Calculated properties

AlNO4 (P21), (100) surface, 11.6 Å film | DFT (LDA) (remark: doubtful: it includes the strain energy of another functional's geometry) | surface energy -0.48 J/m2
InGaN₂, (11-20) film, thickness ≈ 8 Å, indices referred to the ordered cell, Sb substituted for the outermost In | DFT-PBE | ionization energy 4.98 eV
InAlSb₂ (112̄0) surface (P3m1), slab thickness = 6.7 Å | rSCAN | ionization energy 5.24 eV
SnGeSSe (112̄0) surface (R3m), slab thickness = 4.0 Å | DFT-PBEsol | ionization energy 4.86 eV
wurtzite cadmium(II) selenide (101̄0) surface, slab thickness = 3.8 Å | HSE06@PBE | theoretical smallest direct gap 2.472 eV; vs measured: bulk CdSe (wurtzite, P63mc): band gap = 1.75 eV (298 K)
4H-stannic sulfide, sheet, 4L | DFT (LDA) | mean electron effective mass 0.33 m_e
Fe₂PtPd (110) surface (Pmmm), slab thickness = 6.5 Å | DFT-PBEsol | density of states within about 0.2 eV of the Fermi level 0.875 states/eV per atom | spin polarisation near the Fermi level -64.31 % | largest spin moment on one atom 3.010 μB
CoNiAl₂ (100) surface (P2₁), slab thickness = 13.7 Å | DFT-PBEsol | density of states within about 0.2 eV of the Fermi level 0.651 states/eV per atom
Sr₆Ca₃La₅ (Pm) | PET-OMAD-S (machine-learned potential) | highest zone-centre vibration of the computed cell 163.1 cm⁻¹ | energy of mixing from Sr3Ca4 and Sr3La4 in the R3m structure 63.93 meV/atom
alpha-lithium aluminium oxide (112̄0) surface (R3̄m), slab thickness = 7.1 Å | HSE06@PBE | theoretical smallest direct gap 4.897 eV
Si4Ge3Sn (P3m1), Bi substituting for Sn, 1 in 4 | DFT-PBEsol | substitution energy 0.85 eV
Zr₂N (001) surface (P4₂/mnm), slab thickness = 4.9 Å | DFT-PBE | theoretical band gap 0.00 eV